Computed values

| Formula | Symmetry | Case | Functional | Remark | Result |
|---|---|---|---|---|---|
| cubic BN | F$\bar{4}$3m | Ce substituting for B, best-case growth conditions for incorporation, μ_Ce = -2.07 eV and μ_B = -1.16 eV with the elemental standard states as zero | r²SCAN with HSE06 band edges | not converged with the cell's size; the defect may not keep this charge in a larger cell; not checked against measurements | defect formation energy of the -1 charge state for E$_{F}$ at the valence band edge 20.76 eV |
| Si-Si bond oxidation in an aqueous medium with HO$_{2}$⁻ as the oxidant (silicon represented by a SiF$_{3}$-SiH(SiH$_{3}$)$_{2}$ cluster) | - | microsolvated by 3 additional H2O, c(etchant) = 1 mol/L, oxidation in multiple steps | LC-ωPBE-D3(BJ)/SMD//B3LYP-D4 | this method missed its lab check; another path, with a much lower barrier, may be taken instead | ΔG‡(25 °C, largest rise from reactants or any earlier minimum) 63.6 kJ/mol; log10 of the per-bond transition state theory rate in s⁻¹ at 25 °C in 1 M etchant 1.7 |